[hybrid DFT (HSE06)] IGZO (P2/m), Ga-site Ir, Ga and Zn ordered in rows, charge +1, spin 1/2, about Cs symmetry, nucleus: Ga with 5 O at 1.89 to 2.23 Å, 3.16 Å from the atom with the most spin: ⁶⁹Ga quadrupole coupling constant = 9.32 MHz, quadrupole asymmetry parameter = 0.69, Voronoi spin population of the atom = -0.001 electrons, site-projected net spin of s character (PAW sphere) = -0.001 electrons
[transition-state theory on r2SCAN+rVV10] OSG (SiCOH) with one methyl group per three Si atoms (modeled as Si30C10O55H30), reaction Si-O + NH3 → Si-NH2 + H-O of one molecule with one Si-O bond, scissile bond 1.63 Å, one site picked for low product energy, Si reaction center bound to 3 O and 1 C, departing O bound to 2 Si at 151° from the scissile bond (remark: not checked against measurements; the glass is a bond-switching model; no tunnelling or back reaction): log10 of the attempt frequency in s⁻¹ at 25 °C, including the zero-point energy factor = 12.6, log10 of the reaction rate constant k in s⁻¹ at 400 °C, starting from the molecular precursor state beside the bond = 1.7, log10 of the reaction rate per bond in s⁻¹ at 400 °C, in equilibrium with the gas at 1 bar = -3.9, log10 of the attempt frequency in s⁻¹ at 400 °C, including the zero-point energy factor = 12.1, log10 of the reaction rate constant k in s⁻¹ at 900 °C, starting from the molecular precursor state beside the bond = 5.9, log10 of the reaction rate per bond in s⁻¹ at 900 °C, in equilibrium with the gas at 1 bar = 0.0
[transition-state theory on HSE06-D3(BJ)//r2SCAN+rVV10] non-crystalline Si3N4 with 4.3 surface NH2 and 4.3 surface NH per square nanometer, reaction N-H* + HfCl4 → N-HfCl3* + HCl at a full inhibitor layer of butyltrihydroxysilane (bound by Si(nBu)(OH)3 + NH2* → SiC4H11O3* + NH3; 3.4 per nm²), less one molecule per cell,, at a gas pressure of 10 Pa, in a 1.16 nm² simulation cell (remark: not checked against measurements; an unconfirmed saddle; its edge-sharing tetrahedra may be unusually reactive; one patch of a glass that a learned potential made; the reference layer relaxed to a lower form; the slab has a lower form; with estimated vibrations): base-10 logarithm of the unimolecular rate constant from the adsorbed state in s⁻¹ at 250 °C = -4.6
[DFT (r2SCAN)] Ni at the Σ11 (113)[1-10] symmetric tilt grain boundary in fcc Rh, solute in place of Rh, solute density per area 2.78 nm⁻²: smallest distance between an nickel atom and any rhodium atom = 2.49 angstrom, Ni solute Bader net charge = 0.25 e, extra boundary-normal displacement of the grains compared with the clean boundary (positive = expansion) = -0.05 angstrom
[r2SCAN ΔSCF on r2SCAN+rVV10 geometries] Ru(0001)-(1×1)-H with H in all fcc hollows, C atom (in C7H20NSi, which has no bond to the surface; bonded to 3 H and Si; C-Si 1.87 Å) of reacted SiMe3(NEt2) (turned into C7H20NSi (with H from the slab, with no bond to the surface)), coverage 0.99 × 10¹⁴ cm⁻² (remark: its lab check passed, but had no case like this; other products may be lower; a charge-transfer final state, so the main line may lie higher): C 1s core-level binding energy (CLBE, Fermi-level reference, aligned to one measured peak) = 286.28 eV
[r2SCAN + T-matrix and Boltzmann transport] α-germanium, substitutional Bi dopant, defect charge +1, concentration 1e20 cm⁻³, carrier-phonon scattering not included (remark: this method missed its lab check on dopants that give free carriers): κ_L (300 K, defect mass perturbation only) = 38.2 W/mK, κ_L (300 K, defect IFC perturbation only) = 52.3 W/mK
[harmonic transition-state theory on rev-vdW-DF2] the reaction cyclo[CH2CH2CH2CHCH]* → cyclo[CH2CH2CHCHCH]* + H* on Si-terminated NiSi2(111) (remark: this method missed its lab check on barriers): log10 k_fwd (s⁻¹) at 200 °C = 4.4, log10 k_fwd (s⁻¹) at 300 °C = 6.0, log10 k_fwd (s⁻¹) at 400 °C = 7.2, lg(k_rev/s⁻¹) at 300 °C, site-normalised, unit coverages = 7.0, log10 of the reaction probability per gas-surface collision at 300 °C = -2.1
[RPBE + transition-state theory with r2SCAN vibrations] lutetium monosilicide (Cmcm), at stoichiometry (remark: the same calculation in r2SCAN missed its lab check on diffusion in compounds; a lower path may exist): E_a of the formula-unit net-transport diffusivity (not tracer) at 300 °C, ∥ c = 3.96 eV, common logarithm of the c-axis net-transport diffusivity (not the tracer value) of whole formula units in cm²/s at 100 °C = -53.8, common logarithm of the c-axis net-transport diffusivity (not the tracer value) of whole formula units in cm²/s at 300 °C = -35.1, common logarithm of the c-axis net-transport diffusivity (not the tracer value) of whole formula units in cm²/s at 400 °C = -29.9
[hybrid DFT (HSE06)] wurtzite-structure Al0.75Sc0.25N with 6.25% anion-site occupancy by oxygen and 2.08% charge-compensating metal-site vacancies, fully relaxed, single Al35Sc12N45O3 SQS, single domain (remark: not checked against measurements): stiffness tensor element c11 = 319 GPa, stiffness tensor element c12 = 144 GPa, stiffness tensor element c13 = 121 GPa, stiffness tensor element c33 = 250 GPa, stiffness tensor element c44 = 102 GPa
[HSE06 on r2SCAN+rVV10 geometries] NaCl-type GaN with 4.17% Ca and 4.17% Ti substitution on the cation sublattice, relaxed lattice parameters and positions (zero stress), one Ga44Ca2Ti2N48 SQS, no configurational averaging (remark: the same calculation in r2SCAN+rVV10 missed its lab check): energy relative to the wurtzite phase = 822.6 meV per formula unit
[transition-state theory on ωB97M(2)//PBE0-D3(BJ) with Lindemann falloff] the gas-phase reaction Al(CH2CHCH2)(N(CH3)2)2 → AlH(CH2CHCH2)(N(CH3)2) + CH3NCH2 (remark: the same calculation in ωB97M-V missed its lab check on main-group rates): log10 of the rate constant in s⁻¹ at 300 °C in 100 Pa of N2 = -3.1
[r2SCAN-D4/SMD//B3LYP-D4] Si–N bond cleavage by F⁻ in the silicon nitride cluster model Si(NH2)(OH)2-N(SiH3)2 in aqueous solution, extra explicit waters: 3, etchant: 1 M, mechanism: associative (remark: this method missed its lab check; the change with temperature is unreliable; ωB97M-V's Si-N barriers are far below those from measured etch rates): per-bond log10 TST rate (rate in s⁻¹) for 1 M etchant at T = 80 °C = 1.1